First-principles data

| compound | symmetry | case | functional | remark | result |
|---|---|---|---|---|---|
| MnGaGe | I4/mmm | - | MACE-MPA-0 (machine-learned potential) | - | volume 15.0 Å³ per atom |
| AgAuS2 | P21/c | neutral S vacancy (site 1 of 2), 32-atom cell, from the pure elements | HSE06 hybrid DFT | doubtful: it includes the strain energy of another functional's geometry | formation energy 1.79 eV |